Simulation summary

Q: What does DFT (r2SCAN) give for NaPdTl2 (space group P4/mmm)?
A: The volume is 23.0 Å³ per atom.